Computed values

r²SCAN predicts that a Nb substitutional on C in 4H-SiC (on the 2a site with 4 Si neighbours at a mean 1.89 Å) has a distance from the Nb atom to its nearest neighbour, C (charge -1) of 2.26 Å and a displacement of the Nb atom from the lattice site (charge -1) of 0.99 Å.